Calculations on the gas-phase dissociation InCl2(OH2) → InCl(OH2) + Cl with ωB97M-V//ωB97X-D3(BJ) (remark: not checked against measurements) yield a ΔE_diss(0 K) of 2.14 eV. Calculations on cleavage of the SF4–Br bond in gas-phase SF4Br with PBE0-D3(BJ)//ωB97X-D3(BJ) (remark: not checked against measurements; a species has a lower, rearranged form; the neutral has a lower form) yield a ΔE_diss(0 K) of -0.52 eV. Calculations on the gas-phase dissociation FeMe → Fe + CH3 with PBE0-D3(BJ)//ωB97X-D3(BJ) (remark: not checked against measurements) yield a ΔE_diss(0 K) of 1.93 eV. With ωB97M-V//ωB97X-D3(BJ), we obtain for the gas-phase dissociation SnMe(OH) → Sn(OH) + CH3 (remark: not checked against measurements) a ΔE_diss(0 K) of 2.47 eV.